Calculated properties

Task: estimate the r2SCAN+rVV10 on rescaled r2SCAN geometries result for P trapped at a vacancy of C in TiC (Fm-3m) (remark: not checked against measurements; the lowest interstitial has a host atom off its site, which may take a high barrier to reach; in the undisturbed crystal it would dissolve less, bind to vacancies more strongly and perhaps move faster).
Answer: log10 of the vacancy concentration per host atom required to trap 50% of the P at 100 °C -54.3, log10 of the vacancy concentration per host atom required to trap 50% of the P at 400 °C -29.6 and log10 of the vacancy concentration per host atom required to trap 50% of the P at 800 °C -18.1

Task: estimate the rev-vdW-DF2 result for a WS2 multilayer of 5 layers stacked as AbA BcB CbC BcB CaC (sites lettered from the bottom, anions in capitals) (remark: not checked against measurements; this method probably binds layers somewhat too strongly).
Answer: binding energy per interface between layers 22.71 meV/Å^2

Q: What does r2SCAN on r2SCAN+rVV10 geometries give for a Cl atom (bonded to Hf; accepting an H bond from N; one of 2 alike) of intact adsorbed HfCl4 on GaN(10-10) with one NH2 on each surface Ga atom and one H on each surface N atom (coverage 1.01 per nm²)?
A: The Bader charge on Cl in the ground state is -0.68 e, the atoms-in-molecules (AIM) charge on Cl with the core vacancy present and its charge counted is 0.04 e, the Bader electrons gained by the adsorbate upon core-hole creation (overestimates the charge transfer) is 0.13 and the max–min spread in initial-state Cl 2p3/2 chemical shifts among like atoms is 0.12 eV.

Task: estimate the RPBE result for Al on the Mo site at the coincidence interface between tetragonal MoSi2(110) and N-terminated TaN(0001) in the WC structure (one solute atom per 0.71 nm², matched at 4:9 surface cells, rotated by 0.1°, TaN strained by 2.8% and 2.5%) (remark: not checked against measurements; an idealized interface, with no sites tried inside the TaN; a lower, rearranged form isn't counted).
Answer: min E_seg vs. substitutional solute in bulk MoSi2 (E_seg < 0: segregation favored) -3.70 eV

Task: estimate the r2SCAN-D4/SMD//B3LYP-D4 result for the breaking of the Ga-N bond in a cluster model of GaN, GaCl2(H2O)-NHGa(OH)2(H2O), on reaction with H3PO4 in the aqueous phase (3 further explicit waters, etchant at 1 mol/L, a path on which the metal first binds the new group) (remark: this method missed its lab check; the metal has fewer neighbors than in many solids, so may react far more easily than its film; the metal may hold too few waters; ωB97M-V's barriers on metals are below measured ones; forms with a further bridge, which can be much lower, were left out).
Answer: ΔG‡(25 °C, largest rise from reactants or any earlier minimum) 59.3 kJ/mol and per-bond log10 TST rate (rate in s⁻¹) for 1 M etchant at T = 25 °C 2.4

Task: estimate the r2SCAN+rVV10 result for Mg/Hf co-doped rocksalt AlN with 12.5% Mg and 12.5% Hf on the cation sites (stress-free, one quasi-random Al36Mg6Hf6N48 cell) (remark: this method missed its lab check).
Answer: ΔE relative to wurtzite 140.0 meV per formula unit

Task: estimate the LDA on r2SCAN+rVV10 geometries result for a substrate-free Hf0.5Zr0.5O2 film 6 cation layers thick, cut parallel to the (111) plane of the monoclinic P21/c crystal (Hf and Zr in alternate planes, bare, doped with 1 Ge for Hf per 49 Å² cell, dopants in the outermost cation layer) (remark: the same calculation in r2SCAN+rVV10 missed its lab check; includes a lasting rearrangement of the host).
Answer: segregation energy of Ge from the film's middle, negative if favorable -0.937 eV per Ge

Task: estimate the r2SCAN result for an O atom (bonded to 1 Ga and 2 Zn; to 1 Ga and 3 Zn without the defect; 3.89 Å from the defect) at interstitial H (charge +1; as a hydroxyl; nearest metals Zn at 2.4 Å, In at 2.5 Å, Zn at 2.5 Å, In at 2.6 Å and Zn at 2.7 Å) in amorphous In-Ga-Zn oxide (In:Ga:Zn = 1:1:4) (remark: such values missed their lab check; a learned potential made the glass; includes a lasting rearrangement of the glass).
Answer: nuclear quadrupole coupling constant C_Q of ¹⁷O 4.14 MHz and electric-field-gradient (EFG) asymmetry η 0.56

Q: What does PBEsol on rescaled r2SCAN geometries give for the Ti-Cl complex formed by replacing two Mo atoms with one Ti and one Cl in Mo (Im-3m) (108-site supercell) (remark: not checked against measurements; only an order of magnitude, with no vibrational entropy)?
A: The common logarithm of the equilibrium pair formation constant at 100 °C (pairs over the product of unbound solutes, each normalised per host atom, at infinite dilution) is 2.4 and the common logarithm of the equilibrium pair formation constant at 400 °C (pairs over the product of unbound solutes, each normalised per host atom, at infinite dilution) is 1.6.

Q: What does r2SCAN+rVV10//rev-vdW-DF2 give for the reaction ZrCp2Cl* → ZrCpCl* + (Cp)* on Al-terminated D023-ZrAl3(110) (remark: the same calculation in rev-vdW-DF2 missed its lab check; the barrier may be far too high, as the path may not begin at the reactant's lowest pose)?
A: The forward activation barrier from the adsorbed reactant is 0.75 eV.

Q: What does rev-vdW-DF2 give for the ring-opening step cyclo[CCCHCHCHCH]* -> CCHCHCHCHC* on the Pt(111) surface (remark: not checked against measurements)?
A: The energy of reaction with all species adsorbed separately is -0.12 eV.

Task: estimate the HSE06-D3(BJ)//r2SCAN+rVV10 with a ωB97M-V cluster correction result for the etch step (*Ge)SiCl3 + H2O(g) → *GeH + SiCl3(OH)(g) (H2O breaking the last Si-Ge back bond) on hydrogen-terminated germanium (111) with one Ge-H bond per top-layer atom (1.25 nm² cell) (remark: not checked against measurements).
Answer: initial-state adsorption energy Ead (negative for binding) -0.18 eV, reaction energy from separated reactants to separated products -0.36 eV, energy change on forming the adsorbed products from the separated reactants -0.74 eV and desorption energy of the gas-phase product 0.38 eV

Q: What does r2SCAN give for ZnO:P (P63mc, [P] = 1.2×10²¹ cm⁻³, 2.78% of Zn sites) (periodic array of neutral dopants, at the undoped r2SCAN lattice, site symmetry m, no spin-orbit coupling) (remark: not checked against measurements; another form is close in energy, and other methods may prefer it)?
A: The εF − εc for rigid undoped-host bands at matched electron concentration is 1.216 eV and the density of states at the Fermi energy for a rigid-band model of the pristine host with equal electron density is 2e+21 per eV per cm³.

Q: What does optB86b-vdW on r2SCAN geometries give for vacancy-assisted rhodium migration in Ti3SiC2 (P6_3/mmc) (on Si's site, paired with a vacancy of Si) (remark: not checked against measurements)?
A: The solute–vacancy binding energy (positive = attractive) is -0.01 eV.

Q: What does HISS + transition-state theory with a kT/h prefactor give for a Si dangling bond (backed by two Si and one O) near the interface of HfO2 on Si(001) (0.6 Å into the Si from interface 2, the lower (001) face of Si against HfO2, total charge 0, reaction: Si-H + HF → Si-F + H2) (remark: one path at one site in one model; not checked against measurements)?
A: The log10(k_forward [s⁻¹]), ZPE included, at 125 °C is -1.7, the log10(k_forward [s⁻¹]), ZPE included, at 400 °C is 4.5, the log10 of the ZPE-corrected reverse rate constant in s⁻¹ at 125 °C is -18.5 and the log10 of the ZPE-corrected reverse rate constant in s⁻¹ at 400 °C is -5.4.

Q: What does r2SCAN give for the complex formed by oxygen-site nitrogen and magnesium-site scandium in MgO (in its lowest form at each charge) (remark: the pair may not be bound; the supercell may bias an open shell's anisotropy; not checked against measurements)?
A: The min. slope of formation energy vs. (001) biaxial tensile strain across orientational variants of the defect, q = +2, EF = VBM is -151 meV/%, the (dE_f/dε_∥)_max over orientations, (001) biaxial strain, tension positive, q = +2, EF = E_VBM is -151 meV/%, the minimum ∂E_form/∂ε over orientations, uniaxial tension along [110] with lateral relaxation, charge state +2, Fermi level at Ev is -72 meV/% and the max. dE_f/dε over orientations (uniaxial stress ∥ [110], tensile ε > 0, q = +2, EF = E_VBM) is -72 meV/%.

Q: What does HSE06-D3(BJ)//r2SCAN+rVV10 give for the etch step (*N)2(*NH)SiF + HF(g) + HF(g) → (*N)(*NH)SiF2 + *NH + HF(g) (HF breaking the Si-N back bond (to *N), with a second HF as the proton's relay) on OH/NH-terminated β-Si3N4(0001) (6.0 OH/nm², 6.0 NH/nm²) (1.50 nm² cell) (remark: not checked against measurements; the surface is metastable, as it has a lower form)?
A: The co-adsorption energy of the two reactant molecules (negative if bound) is -1.04 eV.

Task: estimate the optB88-vdW//rev-vdW-DF2 result for the reaction Ni(CH2CHCH2)(Cp)* → Ni(Cp)* + CH2CHCH2* on Ni-terminated δ-Ni2Si(100) (axes b < a < c) precovered with 1.9 CH2CHCH2 per nm² (1.05 nm² cell) (remark: the same calculation in rev-vdW-DF2 missed its lab check on clean surfaces' barriers; the layer rearranges into a higher form than its reference, and a lower one may exist; no saddle was found on the path; it binds differently on the clean surface; the clean surface's value is doubtful).
Answer: E_top − E_top(clean surface) for the proposed reaction path, both vs. gas phase 1.52 eV

Q: What does CCSD(T) with measured sublimation enthalpies give for the reaction Rh(C2H4)2(acac)(g) + 3/14 CH3OH(g) → Rh(s) + 5/7 Hacac(g) + 17/7 C2H4(g) + 3/14 HCHO(g) + 4/7 CO(g) (Hacac: acetylacetone (enol), acac: acetylacetonate)?
A: The heat of reaction at 298 K (ΔH) is 0.64 eV.

Task: estimate the BEEF-vdW on rescaled rev-vdW-DF2 geometries result for the Ir_Si defect in the topmost plane of the Si-terminated (111) surface of NiSi2 (Ir relaxes off the site) (remark: the same calculation in rev-vdW-DF2 missed its lab check on pure metals).
Answer: substitution energy E_sub (Ir on the Si site, elemental solid reference states) 0.48 eV and energy of segregation from the corresponding site 4.6 Å deep to this site (negative if favorable) 0.62 eV

Task: estimate the PBE0-D3(BJ)/SMD//B3LYP-D4 result for the aqueous-phase reaction of NH2O⁻ with the hydrogen-terminated Si10 cage that cleaves the SiH(OH)-Si bond at an edge site representing the (100) surface (3 further explicit waters, etchant at 1 mol/L, associative path) (remark: this method missed its lab check).
Answer: free energy of the pre-reaction complex with respect to the isolated reactants at 25 °C -24.2 kJ/mol, ΔG_TS1 referenced to the separate reactants (Si–O bond making and H transfer, T = 25 °C) 19.6 kJ/mol, relative Gibbs energy of intermediate 1 (adduct, 25 °C, separated reactants = 0) -10.3 kJ/mol, ΔG(separated reactants → TS2) for Si–Si bond cleavage at 25 °C 4.6 kJ/mol, ΔG(IM2) relative to isolated reactants (bond cleaved, new group on central atom, T = 25 °C) -8.2 kJ/mol and Gibbs free energy of TS3 (H transfer) relative to the separated reactants at 25 °C 4.4 kJ/mol

Q: What does HSE06 on r2SCAN geometries give for a Ga atom (bonded to 4 O; 3.29 Å from the defect) at an O vacancy with one H 2.2 Å away (charge -1; as H on metal; the missing O was bonded to 2 In and 2 Ga; the metals nearest to the vacant site are In at 1.5 Å, Zn at 1.7 Å, In at 2.3 Å, Ga at 2.8 Å and Ga at 3.7 Å) in a-InGaZnO (In:Ga:Zn = 4:2:3) (remark: such values missed their lab check; a learned potential made the glass; metals trap two of the electrons, and in HSE06 such forms are almost never as stable as charge +1)?
A: The C_Q(⁷¹Ga) is -6.0 MHz.

Task: estimate the PBEsol (partly with r2SCAN force constants) + T-matrix and Boltzmann transport result for indium-site calcium in bixbyite In2O3 (C2-symmetric In site, charge +1, no free-carrier scattering, 1e20 defects/cm³) (remark: the same calculation in r2SCAN missed its lab check on dopants that give free carriers; the defect's scattering is probably a little low).
Answer: phonon thermal conductivity at 300 K with mean free paths limited to 20 nm by boundary scattering 3.20 W/mK, phonon thermal conductivity at 300 K with mean free paths limited to 100 nm by boundary scattering 5.11 W/mK and phonon thermal conductivity at 300 K with mean free paths limited to 1000 nm by boundary scattering 8.40 W/mK

Q: What does r2SCAN give for a Ga atom (bonded to 4 O; 1.74 Å from the defect) at an O vacancy holding two H (charge 0; as two H on metals; the missing O was bonded to 3 Ga; nearest metals Ga at 1.7 Å, Ga at 1.9 Å, Ga at 2.0 Å, Ga at 3.2 Å and Zn at 3.2 Å) in amorphous Ga-Zn oxide (Ga:Zn = 5:1) (remark: such values missed their lab check; a learned potential made the glass; includes a lasting rearrangement of the glass)?
A: The C_Q(⁷¹Ga) is 15.5 MHz and the electric-field-gradient (EFG) asymmetry η is 0.53.

Task: estimate the binary-encounter-Bethe (BEB) theory on G0W0 levels//ωB97X-D3(BJ) result for gaseous GaH(PH3) (name: hydrido(phosphine)gallium) (remark: not checked against measurements).
Answer: 8 eV total electron ionisation (EI) cross-section 0.0843 Å², 10 eV total electron ionisation (EI) cross-section 0.760 Å², 12 eV total electron ionisation (EI) cross-section 1.65 Å², 15 eV total electron ionisation (EI) cross-section 2.99 Å², 20 eV total electron ionisation (EI) cross-section 5.32 Å² and 30 eV total electron ionisation (EI) cross-section 8.04 Å²

Q: What does r2SCAN+rVV10 give for single Pb atom on freestanding 1T-ZrS2 monolayer with one S vacancy in the top S layer (at the transition state for passing through)?
A: The E_def(sheet) is 4.28 eV.

Q: What does LAK on r2SCAN geometries give for an O atom (bonded to 3 In and 1 Ga; 3.93 Å from the defect) at interstitial H (charge +1; as a hydroxyl; nearest metals Ga at 2.5 Å, In at 2.5 Å, In at 2.6 Å, In at 2.6 Å and In at 3.1 Å) in amorphous In-Ga mixed oxide with a molar In-to-Ga ratio of 3:1 (remark: such values missed their lab check; a learned potential made the glass)?
A: The nuclear quadrupole coupling constant C_Q of ¹⁷O is -2.48 MHz.

Q: What does LAK on r2SCAN geometries give for an O atom (bonded to 3 Ga; 3.95 Å from the defect) at interstitial H (charge -1; as H on metal; nearest metals Ga at 1.6 Å, In at 2.5 Å, Ga at 2.7 Å, Ga at 2.8 Å and In at 3.5 Å) in amorphous In-Ga oxide (In:Ga = 1:2) (remark: such values missed their lab check; a learned potential made the glass; usually not the lowest form at this charge; includes a lasting rearrangement of the glass)?
A: The nuclear quadrupole coupling constant C_Q of ¹⁷O is 3.94 MHz.

Task: estimate the DD-PBE0 on HSE06 geometries result for the complex formed by tin-site aluminum and tin-site antimony in rutile SnO2 (P4_2/mnm) (charge +1, spin 1/2, about C1 symmetry, nucleus: Sn with 6 O at 2.06 to 2.09 Å, 3.67 Å from the atom with the most spin).
Answer: net unpaired spin inside the atomic Voronoi polyhedron -0.001 electrons

Task: estimate the LAK on r2SCAN geometries result for a Zn atom (bonded to 4 O; 2.63 Å from the defect) at an O vacancy (charge 0; the missing O was bonded to 1 In, 1 Ga and 1 Zn; nearest metals In at 1.8 Å, Ga at 2.5 Å, Zn at 2.6 Å, Zn at 2.7 Å and In at 3.3 Å) in a-InGaZnO (In:Ga:Zn = 3:2:1) (remark: such values missed their lab check; a learned potential made the glass; it may ionize in a larger cell).
Answer: QCC C_Q for Zn-67 -20.6 MHz

Q: What does rev-vdW-DF2 give for the band of the O-H stretch of hydrogen-bonded OH bonded to two Zr (3 modes per cell) at the reacting site before the step O-H* + MoO2Cl2 → O-MoO2Cl* + HCl on hydroxylated monoclinic ZrO2(001), with 7.5 bridging OH per nm² (1.1 nm² cell) (remark: not checked against measurements)?
A: The IR band intensity per simulation cell (electric field along the surface normal) is 12 km/mol.

Q: What does r2SCAN give for an O atom (bonded to 3 In and 1 Zn; 3.79 Å from the defect) at interstitial H (charge -1; as a hydroxyl; nearest metals Ga at 2.3 Å, In at 2.6 Å, In at 2.8 Å, In at 2.8 Å and Ga at 3.0 Å) in amorphous In-Ga-Zn oxide (In:Ga:Zn = 3:1:2) (remark: not checked against measurements; a learned potential made the glass; it may ionize in a larger cell; metals trap two of the electrons, and in HSE06 such forms are almost never as stable as charge +1; without the cell's charged background, about 0.2 eV higher per unit of positive charge; with the core hole its sign may differ)?
A: The initial-state contribution to the O 1s binding energy shift from the average over O atoms in the defect-free film is 0.03 eV and the change in the atom's initial-state O 1s binding energy on introducing the defect is -0.06 eV.